DFT results

According to PET-OMat-S (machine-learned potential), Al3 Ga1 In2 P6 (No. 8) has a G_H of 40.56 GPa and a polycrystalline Young's modulus (Hill) of 102.5 GPa.
At the DFT (PBE) level, Co3 Ni2 Si10 (No. 139) ((110) biaxial strain, ε = -2.4%) shows a mean atomic volume of 12.7 A^3/atom.